Calculations on K on Si's site in 3C-SiC (F-43m) (charge +1, 2 unpaired electrons) with HSE06 yield a K self-force constant along the softest principal axis of 9.4 eV/Å², an on-site force constant of K along the intermediate principal axis of 9.4 eV/Å² and a K self-force constant along the stiffest principal axis of 9.8 eV/Å².